First-principles data

| Formula | Space group | Case | Functional | Remark | Result |
|---|---|---|---|---|---|
| Gd4TiO4Se4 | #12 | - | DFT (r2SCAN) | the magnetic order is undecided | largest atomic moment 6.85 μB; magnetisation 0.00 T; lead of parallel spins over the best other order -4 meV per magnetic atom |
| LiGdMg6Ga8Al8O32 | P1 | - | DFT (r2SCAN) | - | bulk modulus 195 GPa |
| actinium silver sulfide Ac5AgS4 | #123 | (112) slab | r2SCAN+rVV10 | - | surface energy 0.87 J/m2 |
| sodium lithium telluride NaLiTe | #62 | - | DD-r2SCANH with spin-orbit coupling | - | excess of the least direct gap over the band gap by DD-r2SCANH 0.00 eV |
| strontium tin arsenide SrSnAs | #129 | - | DFT (PBEsol) | - | shear modulus 23 GPa; Young's modulus 58 GPa |
| intermetallic Ni2ZnGa | #225 | - | DFT (r2SCAN) | - | bulk modulus 175 GPa |
| intermetallic Th3NiPt2 | #63 | - | DFT (r2SCAN) | - | density 13.33 g/cm³; energy above competing phases 21 meV/atom; cohesive energy 6.62 eV/atom; states at Fermi level 0.64 per eV per atom |
| Li31MnO8SeCl15 | #3 | - | hybrid DFT (HSE06) | - | computed band gap 4.29 eV |
| YBiO3 | Pnma | - | DFT (r2SCAN) | - | volume 15.1 Å³/atom |
| intermetallic Sc3Mn18Sn19 | #8 | - | DFT (r2SCAN) | the magnetic order is undecided | net moment 0.14 μB/atom |
| TlDy15O23(O2) | P1 | - | DFT (r2SCAN) | - | depth of the self-trapped hole's level 2.52 eV; hole self-trapping energy 1.20 eV |
| W3TeF16 | #1 | - | r2SCAN+rVV10 | - | computed band gap 1.03 eV |
| copper indium selenide (CuInSe2) | #10 | - | r2SCAN+rVV10 | - | mean surface energy of the equilibrium shape 0.32 J/m²; share of the equilibrium shape on its main form of face 43 %; flatness of the equilibrium shape 1.12; elongation of the equilibrium shape 2.26; sphericity of the equilibrium shape 0.79; formation energy of a 5 nm particle -0.409 eV per atom |
| potassium zinc telluride K2Zn5Te6 | #115 | - | r2SCAN+rVV10 | - | mean surface energy of the equilibrium shape 0.33 J/m²; share of the equilibrium shape on its main form of face 41 %; flatness of the equilibrium shape 1.74; elongation of the equilibrium shape 1; sphericity of the equilibrium shape 0.87; formation energy of a 5 nm particle -0.585 eV per atom |
| (COS)3(CO2)14 | #1 | - | r2SCAN+rVV10 | - | bulk modulus 9 GPa |
| intermetallic NbPd2Pt | #119 | - | DFT (r2SCAN) | - | density 13.53 g/cm³; energy above competing phases -3 meV/atom; cohesive energy 5.64 eV/atom; states at Fermi level 0.39 per eV per atom |
| Hf2W3Ru | R-3m | (10-11) surface | DFT (r2SCAN) | - | surface energy 3.15 J/m2 |
| barium tin oxide Ba8SnO6 | #38 | - | DFT (r2SCAN) | - | bulk modulus 44 GPa |
| calcium yttrium hafnium selenide CaY2HfSe6 | #43 | - | r2SCAN+rVV10 | - | density 5.29 g/cm³; energy above competing phases 52 meV/atom; cohesive energy 5.36 eV/atom |
| hafnium ruthenium oxide Hf31RuO64 | #8 | - | DFT (r2SCAN) | - | energy of formation -3.66 eV/atom |
| pyrochlore Dy2Mn2O7 | - | (110) slab | DFT (r2SCAN) | may be polar | surface energy 1.58 J/m2 |
| titanium tantalum nitride Ti4TaN4 | #87 | - | DFT (r2SCAN) | - | shear modulus 160 GPa; Young's modulus 401 GPa |
| titanium platinum boride Ti4Pt2B9 | #156 | - | DFT (r2SCAN) | - | energy of formation -0.88 eV/atom |
| Be2B2PN5 | C2 | - | DFT (r2SCAN) | - | energy of formation -1.15 eV/atom |
| yttrium osmium iodide Y2OsI2 | #166 | (0001) slab | r2SCAN+rVV10 | - | work function 4.87 eV |
| LiAgGa2O4 | Pc | (010) surface | DFT (r2SCAN) | - | surface energy 1.16 J/m2 |
| In9B28N37 | P3 | - | DFT (r2SCAN) | - | energy of formation -1.00 eV/atom |
| Zr36Au17C17PS | #8 | - | DFT (r2SCAN) | - | density 9.31 g/cm³; energy above competing phases 94 meV/atom; cohesive energy 6.33 eV/atom; states at Fermi level 0.74 per eV per atom |
| palladium(IV) oxide (PdO2) | #12 | - | r2SCAN+rVV10 | - | shear modulus 55 GPa; Young's modulus 141 GPa |
| cesium thallium fluoride CsTl3F4 | #6 | - | r2SCAN+rVV10 | - | computed band gap 2.49 eV |
| Li3Mg24Zn8Al3HfO40 | #143 | - | DFT (r2SCAN) | - | density 4.52 g/cm³; cohesive energy 5.00 eV/atom |
| Ba2ZnO2Te | P4/mmm | - | hybrid DFT (HSE06) | - | net moment 0.00 μB/atom |